First-principles data

We ran HSE06 on Ru5Ir4 intermetallic in I4/mmm, no. 139 (remark: doubtful: it includes the strain energy of another functional's geometry) and found that its formation energy is 0.0 eV/atom.

When TaPt2 intermetallic in Immm, no. 71 is calculated with PBEsol, the formation energy is -0.8 eV/atom.

When YRuRhSn intermetallic in F-43m, no. 216 is calculated with r2SCAN, the formation energy is -0.6 eV/atom.

When scandium silver zirconium sulfide (ScAgZrS4) in Imma, no. 74 is calculated with SCAN (remark: doubtful: it includes the strain energy of another functional's geometry), the formation energy is -1.6 eV/atom.

We ran r2SCAN on Ti5In intermetallic in P-62m, no. 189 and found that its formation energy is -0.1 eV/atom.

Measurements on Ga2S3 (Cc) find a formation enthalpy of -122.8 kcal/mol (298 K). We ran PET-OMat-S (machine-learned potential) on hexagonal Ga2S3 and found that its formation energy is -0.7 eV/atom.

We ran r2SCAN on indium gallium antimonide (InGa3Sb4) in Pm-3m, no. 221 and found that its formation energy is 0.1 eV/atom.

We ran HSE06 on Fe6PtNi2 intermetallic in C2/m, no. 12 (remark: doubtful: it includes the strain energy of another functional's geometry) and found that its formation energy is -0.1 eV/atom.